Simulation summary

## Ni3Sn2Sb2 (space group Cm)
r2SCAN+rVV10 results
computed Eg: 0.00 eV

## Al₂InN₄Sc (space group P3m1), V_{N}⁰ (next to 3 Al and 1 In), 32-atom cell
r2SCAN meta-GGA results
computed HOMO-LUMO gap: 0.000 eV

## Fe₂Ge (space group I4/mmm), (100) face, 7.6 Å film
HSE06 hybrid DFT results
net magnetic moment μ: 1.95 μB/atom

## AsBi₃Te₃ (space group P2₁/m)
PET-OMAD-S (machine-learned potential) results
remark: without LO-TO splitting
highest phonon wavenumber at q = 0 (without LO–TO splitting): 140 cm-1

## Pb₃S₂Se (space group P2₁/m), (010) face, 12.0 Å film
WC results
EA: 3.22 eV

## rock-salt TaC (space group Fm-3m), (001) surface, 11.1 Å film
GGA-PBEsol results
near-Fermi-level density of states (DOS, window half-width ≈ 0.2 eV): 0.329 states/eV per atom

## Co₄Ni₃Pt (space group R3m), (11-20) face, 5.1 Å film
r2SCAN meta-GGA results
net magnetic moment μ: 1.30 μB/atom

## fluorite calcium difluoride, O_{F}, 3.12% O
sX-LDA results
net spin magnetization integrated over the cell: 1 μB
maximum atom-resolved spin moment: 0.887 μB

## Mo6PtNi (space group P4/mmm), Nb substituting for Mo (next to 8 Mo and 4 Ni), 1 in 24
SG4 results
remark: doubtful: it includes the strain energy of another functional's geometry
substitutional energy: 0.00 eV

## O₁₀Te₂V₂Zn (space group P-1)
HSEsol results
computed width of the largest electronic gap close to EF: 3.054 eV
computed HOMO-LUMO gap: 3.054 eV

## Sb₂SeTe₂ (space group P2₁/m), V_{Se}⁰, 40-atom cell, from the pure elements
DFT-LDA results
formation energy E_f: 1.39 eV

## At₂CLu₂ (space group P-3m1), isolated sheet, 2 layers
r2SCAN+SOC results
near-Fermi-level density of states (DOS, window half-width ≈ 0.2 eV): 0.139 states/eV per atom

## As₂La₂Rh (space group P6₃/mmc), (10-10) face, 11.0 Å film
r2SCAN meta-GGA results
mean NN distance: 2.786 Å
distance between the top and bottom atomic planes of the slab: 9.655 Å
shortest interatomic contact: 2.341 Å

## C15 TaV2 (space group Fd-3m), Ag substituting for V, 1 in 16
HSE06 hybrid DFT results
remark: doubtful: it includes the strain energy of another functional's geometry
substitutional energy: 0.71 eV

## Al₅GaP₆ (space group P-4m2), Ga_{Al}⁰ (site 3 of 3), 48-atom cell, from the pure elements
DFT-LDA results
remark: doubtful: it includes the strain energy of another functional's geometry
formation energy E_f: 0.40 eV

## cadmium(II) selenide (CdSe) (space group P4₂/mnm), (001) face, 8.6 Å film
r2SCAN meta-GGA results
γ_surf: 0.38 J m-2

## NiS₄Zr₂ (space group Cm), (010) face, 9.1 Å film
LDA+U results
remark: doubtful: it includes the strain energy of another functional's geometry
γ_surf: 1.13 J m-2

## FeGe₂NbSc (space group C2/m)
r2SCAN meta-GGA results
remark: doubtful: the average over energy may be far from the value at the Fermi level itself, and can even change the other way
near-Fermi-level density of states (DOS, window half-width ≈ 0.4 eV): 0.670 states/eV per atom

## In₂PdRh₃Y₂ (space group P3m1)
MGGAC results
near-Fermi-level density of states (DOS, window half-width ≈ 0.4 eV): 0.567 states/eV per atom

## AgNi₂Sn₄ (space group C2/m)
r2SCAN meta-GGA results
unit-cell edge length a: 7.347 Å
unit cell dimension b: 4.246 Å
cell length c: 9.248 Å
D_calc: 8.357 g/cm³
mean NN distance: 2.637 Å
average distance between Ag and its 8 nearest neighbours: 2.850 Å

## HgSe₂Sn (space group R3m)
HSE06 hybrid DFT results
computed direct gap Eg,dir: 0.699 eV

## SiC (space group P3m1), Cu substituting for Si (site 5 of 5), 1 in 35
MACE-MPA-0 (machine-learned potential) results
substitutional energy: 3.51 eV

## Se₄SnZr (space group Imm2), isolated sheet, 1 layer
vdW-DF2 results
computed direct gap Eg,dir: 1.106 eV

## Ag₂Pt₃ (space group I4/mmm)
r2SCAN+SOC results
near-Fermi-level density of states (DOS, window half-width ≈ 0.2 eV): 0.940 states/eV per atom

## AgAl₄Ti₅ (space group P4/mmm), V_{Ag}⁰, 40-atom cell
MS-B86bl results
near-Fermi-level density of states (DOS, window half-width ≈ 0.4 eV): 0.877 states/eV per atom

## RuPdP (space group F-43m), (110) surface, 7.8 Å film
optB88-vdW results
γ_surf: 1.71 J m-2

## Nb5Si3 (space group P63/mcm), Rh substituting for Si, 1 in 12
r2SCAN meta-GGA results
unit-cell edge length a: 7.564 Å
cell length c: 5.242 Å
average distance from the impurity site to the 11 nearest atoms: 2.767 Å
ΔV_atom/V_atom: 0.436 %

## SScZr (space group P4/nmm)
mBEEF results
near-Fermi-level density of states (DOS, window half-width ≈ 0.4 eV): 0.762 states/eV per atom

## Zr3Nb2N5 (space group C2/m), (100) surface, 18.4 Å film
HISS results
computed Eg: 0.00 eV

## Cd4HgS4Se (space group Imm2), (010) surface, 8.3 Å film
r2SCAN meta-GGA results
EA: 4.37 eV

## orthorhombic lanthanum orthotantalate, (110) face, 3.8 Å film
HSE06 hybrid DFT results
mean NN distance: 1.953 Å
distance between the top and bottom atomic planes of the slab: 3.296 Å
shortest interatomic contact: 1.797 Å

## rhombohedral BaBiO3 (space group R-3), Y substituting for Bi (site 1 of 2), 1 in 6
HSE06 hybrid DFT results
substitutional energy: -6.91 eV